Crystal & Symmetry & Case & Method & Result \\
\hline
monoclinic Cs3AsO & Cm & hydrogen interstitial & r²SCAN, against HSE06's band edges & defect's donor level, below the conduction-band bottom 0.32 eV; defect's acceptor level, above the valence-band top 0.79 eV; defect's deepest level, from the nearer band edge 0.32 eV; formation energy of interstitial H⁺ at the valence-band top -0.04 eV \\
Rb2TiO3 & Cmce & interstitial H & r²SCAN, against HSE06's band edges & defect's donor level, below the conduction-band bottom 1.67 eV; defect's acceptor level, above the valence-band top 3.95 eV; defect's deepest level, from the nearer band edge 1.67 eV; formation energy of interstitial H⁺ at the valence-band top, from H2 gas -1.97 eV \\
monoclinic Ba3PtZrSe3S3 & Cc & potassium at the barium position & r²SCAN, against HSE06's band edges & defect's donor level, below the conduction-band bottom 2.03 eV; defect's acceptor level, above the valence-band top 0.39 eV; defect's deepest level, from the nearer band edge 0.39 eV; peak energy of the acceptor's emission 1.41 eV; defect's classical barrier to capture 1.01 eV \\
tetragonal Zn5In4Ga4S17 & I-4 & antimony at the sulfur position & r²SCAN+rVV10, against HSE06's band edges & defect's donor level, below the conduction-band bottom 1.77 eV; Sb's acceptor level above the valence-band top 1.85 eV; defect's deepest level, from the nearer band edge 1.13 eV \\
rhombohedral Ba3BeO4 & R-3c & gold interstitial & r²SCAN, against HSE06's band edges & defect's donor level, below the conduction-band bottom 1.99 eV; defect's acceptor level, above the valence-band top 2.26 eV; defect's deepest level, from the nearer band edge 1.99 eV \\
orthorhombic LiCu2MgAlTe4 & Pnma & hydrogen interstitial & r²SCAN, against HSE06's band edges & defect's donor level, below the conduction-band bottom 1.54 eV; defect's acceptor level, above the valence-band top 0.55 eV; defect's deepest level, from the nearer band edge 0.55 eV; formation energy of interstitial H⁺ at the valence-band top 1.29 eV \\
trigonal PbMg11Te12 & P3m1 & hydrogen interstitial & r²SCAN, against HSE06's band edges & defect's donor level, below the conduction-band bottom 1.55 eV; defect's acceptor level, above the valence-band top 0.55 eV; defect's deepest level, from the nearer band edge 0.55 eV; formation energy of interstitial H⁺ at the valence-band top 1.18 eV \\
orthorhombic Ba3Ge4Te & Pnma & missing tellurium atom & r²SCAN+rVV10, against HSE06's band edges & defect's donor level, below the conduction-band bottom 0.42 eV; defect's deepest level, from the nearer band edge 0.42 eV \\
WZ AlAs & - & hydrogen interstitial & r²SCAN+rVV10, against HSE06's band edges & defect's donor level, below the conduction-band bottom 1.54 eV; defect's acceptor level, above the valence-band top 0.87 eV; defect's deepest level, from the nearer band edge 0.87 eV; formation energy of interstitial H⁺ at the valence-band top 1.29 eV \\
BeSiAs2 & Pna21 & interstitial H & r²SCAN, against HSE06's band edges & defect's donor level, below the conduction-band bottom 0.99 eV; defect's acceptor level, above the valence-band top 0.56 eV; defect's deepest level, from the nearer band edge 0.56 eV; formation energy of interstitial H⁺ at the valence-band top, from H2 gas 1.51 eV \\
orthorhombic RbLiCuAlSnS5 & P2221 & nickel at the copper position & r²SCAN, against HSE06's band edges & defect's donor level, below the conduction-band bottom 1.55 eV; defect's acceptor level, above the valence-band top 2.25 eV; defect's deepest level, from the nearer band edge 0.85 eV; peak energy of the acceptor's emission 1.26 eV; defect's classical barrier to capture 1.35 eV \\
cubic Sc3ZrRh4SbTe3 & P-43m & hydrogen interstitial & r²SCAN, against HSE06's band edges & defect's donor level, below the conduction-band bottom 0.69 eV; defect's acceptor level, above the valence-band top 0.52 eV; defect's deepest level, from the nearer band edge 0.52 eV; formation energy of interstitial H⁺ at the valence-band top, from H2 gas 1.33 eV \\